| Formula | System | Theory | Length of the newly formed Se-Si bond in the product [Å] | Length of the newly formed H-Si bond in the product [Å] |
|---|---|---|---|---|
| 2×1-reconstructed Si(001) with rebonded SB steps, otherwise H-terminated | reaction H2Se(g) → SeH* + H* (dissociative adsorption) at two neighbouring rebonded atoms at a step's foot (bare Si and bare Si), 4.73 nm² surface cell | r2SCAN+rVV10 | 2.30 | 1.49 |